Calculated properties

Q³ α-cristobalite SiO₂(101) surface (4.9 SiOH nm⁻²), band of the antisymmetric C-H stretch of CH3 bonded to N (the 2nd highest in wavenumber of 3 such; 4 modes per cell) at the reacting site after the step O-H* + Hf(NEtMe)4 → O-Hf(NEtMe)3* + HNEtMe, A_cell = 1.6 nm²; r2SCAN+rVV10 (remark: the product may have lower forms); avg. bond length (stretching bonds) 1.098 Å; Cartesian IFC between the bonded atoms in the bond direction 28.4 eV/Å²
Si(100)-2×1 saturated with one NH₂ and one H per dimer (NH₂ groups aligned on one side of the row), band of the Si-H stretch of SiH bonded to three Si (2 modes per cell) at the reacting site after the step N-H* + MoO2Cl2 → N-MoO2Cl* + HCl, A_cell = 1.2 nm²; DFT-PBEsol (remark: the product may have lower forms); avg. bond length (stretching bonds) 1.507 Å
β-Si3N4(0001) with 6.0 F and 6.0 NH per nm², band of the N-H stretch of NH bonded to two Si (9 modes per cell), A_cell = 1.5 nm²; DFT-PBEsol; avg. bond length (stretching bonds) 1.023 Å
hydroxylated α-Al₂O₃(0001) with a bridging OH density of 15.3 nm⁻², band of the O-H stretch of hydrogen-bonded OH bonded to two Al (one mode per cell) at the reacting site before the step O-H* + SiMe3Cl → O-SiMe3* + HCl, A_cell = 1.4 nm²; r2SCAN+rVV10; avg. bond length (stretching bonds) 0.973 Å; Cartesian IFC between the bonded atoms in the bond direction 43.7 eV/Å²; H-bond length d(H···O) 2.08 Å